DFT results

- surface-bound CH$_3$CHCH$_2$ on silicon-terminated NiSi$_2$(111): rev-vdW-DF2 change in zero-point energy upon adsorption 0.05 eV, net QTAIM charge on the adsorbate -1.11 e, adsorbate-induced work function change, one adsorbate per 1.15 nm² -0.31 eV, maximum harmonic vibrational wavenumber of the adsorbate 2991 cm⁻¹